Computed values

HSE06-D3(BJ)//r²SCAN+rVV10 run on β-Si3N4(0001) bearing 6.0 NH2 groups and 6.0 NH groups per nm², reaction N-SiH2(NEt2)* + NH2 → N-SiH2(NH2)* + NEt2 (ligand's substitution by a radical; following N-H* + SiH2(NEt2)2 → N-SiH2(NEt2)* + HNEt2; the grafted Si is bonded to one NH of the surface), in-plane supercell area 1.50 nm² (remark: not checked against measurements; the surface has already gained unpaired spins) finished: energy of adsorption before reaction, with negative values for bound states = -0.42 eV
r2SCAN meta-GGA run on Si solute at the Σ13(510)[001] symmetric tilt grain boundary of fcc Al, substitutional at Al site, 2.46 solute atoms/nm² finished: d_min(Si-Al) = 2.60 Å, change in grain boundary normal expansion with respect to the clean boundary = -0.17 Å
LAK on r²SCAN geometries run on non-crystalline In–Ga–Zn oxide with [In]:[Ga]:[Zn] = 1:4:1, O atom (bonded to 1 In and 2 Ga; to 2 In and 2 Ga without the defect; 3.10 Å from the defect) at an O vacancy (charge 0; the missing O was bonded to 3 Ga; nearest metals Ga at 1.2 Å, Ga at 1.7 Å, Ga at 3.0 Å, Zn at 3.1 Å and Ga at 3.5 Å) (remark: such values missed their lab check; a learned potential made the glass) finished: ¹⁷O C_Q = -2.87 MHz
LAK on r²SCAN geometries run on In2O3 (amorphous), In atom (bonded to 6 O at 2.05 to 2.25 Å), defect-free, melt-quenched sample 7 (remark: such values missed their lab check, which had only other elements; a learned potential made the glass) finished: ¹¹⁵In NQCC (C_Q) = 147 MHz
rev-vdW-DF2 with spin-orbit coupling run on a bilayer of MoSSe (S-Mo-Se from the bottom) on MoSSe (Se-Mo-S from the bottom) in AbA BcB stacking, at +4% biaxial strain, sites lettered from the bottom, anions in capitals (remark: not checked against measurements) finished: VB1–VB2 splitting at K = 89 meV, average electrostatic potential at the top-layer atoms relative to the bottom-layer atoms = -84.1 mV
PBE0-D3(BJ)/SMD//B3LYP-D4 with no outer waters and a literature proton hydration energy run on Cd(C4H4O6)(H2O)5(aq) = Cd(C4H4O6)(OH)(H2O)2⁻ + 2 H2O + H⁺, ligand, in any protonation state: L-tartrate (remark: the same calculation in ωB97M-V/SMD missed its lab check; the method's mean absolute error on like measurements is 4.1 log units) finished: acidity constant pK_a at 25 °C = 10.6
r²SCAN+rVV10//rev-vdW-DF2 run on Ir(hfac)(CO)2 adsorbed on Ir(211) precovered with 4.4 Al per nm², 1.82 nm² cell, hfac: hexafluoroacetylacetonate (remark: the same calculation in rev-vdW-DF2 missed its lab check on clean surfaces; it may split as it lands) finished: adsorption energy E_ads (negative = bound) = -6.29 eV
rev-vdW-DF2 run on W(110)-(2×1)-O with O in threefold hollows at half-monolayer coverage, band of the torsion of CH3 bonded to N (mixed with the W-N stretch of N bonded to two C and two W; one mode per cell) at the reacting site after the step SiMe3(NMe2) → SiMe3* + NMe2*, 1.1 nm² per periodic cell (remark: not checked against measurements; the product may have lower forms; less sure, as it couples to atoms that were held) finished: infrared band strength per cell for out-of-plane polarisation = 0.9 km/mol
r²SCAN+rVV10 run on surface of amorphous HfO2, initially clean, with HBr adsorbed at an areal density of 5.0 nm⁻², removal of one surface atom as HfBr4(g), 1.20 nm² slab cell (remark: not checked against measurements; a rebuilt layer, which a real surface needn't reach; an upper bound; one patch of a glass that a learned potential made) finished: removal energy of the most easily removed site found, with surface species providing any ligands = 4.81 eV
r2SCAN meta-GGA run on Sn at the coincidence interface of Cu(111) with Mo(110), one solute atom per 1.11 nm², matched at 10:8 surface cells, rotated by 5.3°, Mo strained by 0.3% and -1.7% (remark: not checked against measurements; an idealized interface, with no sites tried inside the Mo; the conductor would break within itself first) finished: FS segregation energy on the Mo side of the fracture (reference: substitutional solute in bulk Cu, negative = bound) = -1.62 eV
rev-vdW-DF2//r²SCAN+rVV10 run on am-Al2O3 with 7.2 F per nm² of surface, ligand transfer F* + Al(C2H5)3 → C2H5* + AlF(C2H5)2, which hands C2H5 to a top Al atom (originally bonded to 2 O and 2 F), 1.11 nm² slab cell (remark: r2SCAN+rVV10 missed its lab check on barriers; a higher saddle may lie on the way; a more strongly bound state lies off this path; one patch of a glass that a learned potential made; the surface is metastable, as it has a lower form) finished: overall barrier height with desorption, max(E_j − E_i) for state j after state i = 1.29 eV
HSE06 hybrid DFT run on O interstitial at SiO2/polar GaN interfaces, in GaN, 0.1 Å from the Ga-face GaN(0001)/SiO2 interface (no. 1), bonded to 2 Si for q = 0 and 2 Ga for q = -2 (remark: one site in one model; this method missed its lab check) finished: trap energy E_T − E_v in GaN band-edge reference, vertical transition -1 → -2 = 3.45 eV, Franck-Condon shift in the final state of the -1 → -2 charge transition = 1.27 eV, trap energy E_T − E_v in GaN band-edge reference, vertical transition -2 → -1 = 1.13 eV, Franck-Condon shift in the final state of the -2 → -1 charge transition = 1.04 eV, ΔQ (-1/-2) = 3.5 amu^½ Å